First-principles data

Compound  Symmetry  Case  Functional  Remark  Near-Fermi-level density of states (DOS, window half-width ≈ 0.2 eV) [states/eV per atom]
V  Pm-3n, no. 223  -  LDA  -  1.459
Zr2VN2 (zirconium vanadium nitride)  C2/m, no. 12  -  MS-PBEl  -  0.385
TaPd2  -  (001) film, about 12 Å thick, with Ni for the outermost Pd  HSE06  -  0.462
Ca-Pd-In-Sn compound Ca3PdIn3Sn2  P-62m, no. 189  -  HSE03  -  0.245
Sc4BBrCl4(010) slab  C2/m, no. 12  5.3 Å film  HSE06  -  0.308
FeB-type ZrGe(001) slab  -  10.7 Å film  HSEsol  -  0.376
ordered Hf0.25Zr0.5Ti0.25Te2  P2/m, no. 10  sheet, 2 layers  vdW-DF-C09  doubtful  0.252
Ba-Ni-Cu compound BaNiCu2  R3m, no. 160  (11-20) facet, 10.4 Å film  LDA  -  0.547